Simulation summary

Compound & Space group & Case & Method & Remark & Result \\
\hline
ordered NaCl$_{0.8}$Br$_{0.2}$(110) surface & C2/m & slab thickness = 11.4 Å & r²SCAN+D4 & - & ionization potential (IP) 6.61 eV \\
triclinic La$_{2}$W$_{2}$O$_{9}$ & - & As replacing W (5-fold site), 1 in every 4 substituted & DSH & - & computed largest E$_{g}$ near the Fermi energy 4.148 eV; computed ε(lowest unoccupied) − ε(highest occupied) 4.148 eV; net magnetic moment of the simulation cell (spin only) 1 Bohr magnetons; largest atomic spin magnetic moment 0.694 Bohr magnetons \\
SnP$_{2}$O$_{6}$F$_{2}$ & P-3 & - & LDA & - & Hill shear modulus 28.80 GPa; Hill-averaged Young's modulus 71.00 GPa; c$_{11}$ 103.3 GPa; c$_{12}$ 11.40 GPa; c$_{13}$ 28.29 GPa \\
tungsten diarsenide & C2/m & Pt replacing W, dopant: Pt, 16.7% & rev-vdW-DF2 & - & average DOS within approximately ±0.4 eV of the Fermi level 0.427 states/eV per atom \\
ordered Ta$_{1.5}$Nb$_{1.5}$WC$_{2}$ & P3m1 & - & PBEsol & - & average DOS within approximately ±0.4 eV of the Fermi level 0.378 states/eV per atom \\
Sr$_{3}$Au$_{2}$Sn$_{2}$ & C2/m & neutral Au-on-Sn antisite, periodic cell with 28 atoms & r2SCAN & - & maximum host-atom displacement 0.114 Å \\
Nb$_{3}$N & Pnma & Zr replacing Nb (14-fold site), 1 in every 24 substituted & PBEsol & - & average DOS within approximately ±0.4 eV of the Fermi level 0.554 states/eV per atom \\
Ga$_{4}$Al$_{3}$N$_{7}$ & Cm & Mn replacing Al (site 2 of 3), dopant: Mn, 11.1% & LDA & - & net magnetic moment of the simulation cell (spin only) 4 Bohr magnetons; largest atomic spin magnetic moment 3.694 Bohr magnetons \\
CaIrAl$_{4}$Si$_{2}$ & P4/mmm & In replacing Si, 1 in every 8 substituted & r2SCAN & - & substitution energy 0.65 eV \\
double perovskite strontium aluminum tantalate & - & - & GW (G₀W₀@PBE) & - & computed largest E$_{g}$ near the Fermi energy 5.442 eV; computed ε(lowest unoccupied) − ε(highest occupied) 5.442 eV \\
CoCu$_{2}$Al$_{4}$ & C2/m & - & BEEF-vdW & - & average DOS within approximately ±0.2 eV of the Fermi level 0.492 states/eV per atom \\
Ba4SbBr5 & C2/m & (110) surface, 19.0 Å film & LDA & - & ionization potential (IP) 4.15 eV \\
AlMoCN & P3m1 & - & PBEsol & - & average DOS within approximately ±0.4 eV of the Fermi level 0.400 states/eV per atom \\
Co$_{2}$NdP$_{2}$ & I4/mmm & - & PBEsol+DMFT & - & largest persistent d-electron local moment in the paramagnet 0.375 Bohr magnetons; largest instantaneous d-shell magnetic moment 1.393 Bohr magnetons; quasiparticle mass enhancement factor m*/m$_{b}$ 1.694 \\
Zr$_{6}$RuIn(10-10) surface & R-3 & slab thickness = 7.0 Å & HSE06 & doubtful: it includes the strain energy of another functional's geometry & specific surface energy 1.72 J/m^2 \\
AuAgIn & - & (001) slab, approx. thickness 9 Å, Cu instead of the outermost Au & mBEEF & doubtful & E$_{vac}$ − E$_{F}$ 4.31 eV \\
CaPtP & P213 & (001) surface, 9.3 Å film & PBEsol & - & specific surface energy 1.11 J/m^2 \\
LaIrRhSb$_{2}$(100) surface & P4/nmm & slab thickness = 4.6 Å & HLE17 & - & average DOS within approximately ±0.2 eV of the Fermi level 0.608 states/eV per atom \\
WPt$_{2}$(001) surface & Cmcm & slab thickness = 9.0 Å & PBEsol & - & average DOS within approximately ±0.2 eV of the Fermi level 0.770 states/eV per atom \\
Pt$_{2}$CuZn & P4/mmm & Pd replacing Cu, 1 in every 8 substituted & OFR2 & - & average DOS within approximately ±0.4 eV of the Fermi level 0.598 states/eV per atom \\
Mg$_{2}$Ni$_{3}$In$_{3}$ & P6$_{3}$/mcm & Ge replacing In, 1 in every 12 substituted & HSE06 & doubtful: it includes the strain energy of another functional's geometry & substitution energy 0.00 eV \\
In$_{5}$GaP$_{6}$ & Cm & neutral missing P atom (site 3 of 6), periodic cell with 36 atoms & HSE06 & - & computed largest E$_{g}$ near the Fermi energy 1.089 eV; computed ε(lowest unoccupied) − ε(highest occupied) 0.000 eV \\
Cs2MnCl4Br2 & I4/mmm & - & LDA & - & largest atomic spin magnetic moment 2.780 Bohr magnetons; magnetocrystalline anisotropy energy (positive for an easy axis) -0.068 meV per atom; uniaxial magnetocrystalline anisotropy constant K$_{u}$ (positive for easy axis) -0.366 MJ/m³; orbital magnetic moment μ$_{L}$ of the most magnetic species -0.002 Bohr magnetons \\
LaIrAuAl5 & Imm2 & neutral Au-on-Ir antisite, 32-atom cell & r2SCAN & - & average DOS within approximately ±0.4 eV of the Fermi level 0.297 states/eV per atom \\
CuMnTe$_{2}$ & P-4m2 & Cd replacing Mn, dopant: Cd, 25% & r2SCAN & - & a 4.295 Å; lattice constant c 6.116 Å; avg. dopant–NN distance (4 neighbors) 2.797 Å; atomic volume change ΔΩ/Ω$_{0}$ 1.733 % \\
PtCu6 & R-3m & (10-11) surface, 3.5 Å film & MEAM (force field) & - & specific surface energy 1.18 J/m^2 \\
Zr$_{2}$PdNi$_{3}$In$_{2}$ & P-4m2 & - & HISS & - & average DOS within approximately ±0.4 eV of the Fermi level 0.486 states/eV per atom \\
Pb7STe6 & C2/m & - & HSE06 & - & computed largest E$_{g}$ near the Fermi energy 1.051 eV; computed ε(lowest unoccupied) − ε(highest occupied) 1.051 eV \\
CsTaI$_{6}$ & C2/c & neutral missing Ta atom, periodic cell with 32 atoms & r²SCAN-L & - & computed ε(lowest unoccupied) − ε(highest occupied) 0.000 eV \\
CoPtZn$_{2}$ & Fm-3m & - & mBEEF & - & computed energy band gap 0.00 eV \\
PdAuNiSn$_{2}$(11-20) surface & P3m1 & slab thickness = 8.7 Å & HSE06 & - & computed energy band gap 0.00 eV \\
NiCu$_{3}$Al$_{6}$(11-20) surface & P3m1 & slab thickness = 6.1 Å & r2SCAN & - & mean NN distance 2.429 Å; geometric slab thickness excluding atomic radii 4.372 Å; min. internuclear distance 2.344 Å \\